rev-vdW-DF2 run on Pb₂HgBr₆ (P1̄) finished: volume = 34.0 Å³ per atom